DFT results

rock-salt NaBr in #225; DFT-r2SCAN; E_f: -1.91 eV per atom; vs experimental value: formation enthalpy = -86.73 kcal/mol (291 K)
Zn3Hg3S3TeSe2 in P31m; Stillinger-Weber (force field); minimum optical phonon frequency ω_min at the Γ point (imaginary modes negative): 65.27 1/cm
Li2IrReO6 in #146, (0001) in-plane biaxial strain of +1%; DFT-PBEsol; out-of-plane strain ε_⊥ for the (0001) orientation: -1.131 %
Sn2C3Si3 in #156; DFT-PBE; density ρ: 4.619 g/cm3; avg. NN distance r_NN: 1.982 Å; lattice parameter a: 3.515 Å; c lattice constant: 12.02 Å; average nearest-neighbor distance at the 4-coordinate C site: 2.056 Å